{"compound": "isolated slab with 8 metal-atom layers built from bulk P42/nmc ZrO₂ in the (001) orientation", "system": "indexed on a 3.6 × 3.6 × 5.2 Å cell, with 2 × (O replaced by 2 F) on each face per 26 Å² cell", "method": "one-shot HSE06 on r2SCAN+rVV10 orbitals and geometries", "remark": "not checked against measurements; the film left that phase as it relaxed, and what it became depends on the search; the k-mesh can miss a band edge", "mean ionization potential (IP) of the top and bottom surfaces [eV]": 9.34, "mean of the top- and bottom-surface EAs [eV]": 3.65, "computed Eg (counting any surface states) [eV]": 5.70}
{"compound": "isolated slab with 6 metal-atom layers built from bulk antipolar Pbca Hf₀.₅Zr₀.₅O₂ in the (100) orientation", "system": "indexed on a 10.0 × 5.2 × 5.1 Å cell, Hf and Zr in alternate planes, with 1 × (O replaced by 2 F) on each face per 27 Å² cell", "method": "one-shot HSE06 on r2SCAN+rVV10 orbitals and geometries", "remark": "this method missed its lab check; the k-mesh can miss a band edge", "E_vac − E_VBM(bulk) averaged over both surfaces [eV]": 9.78}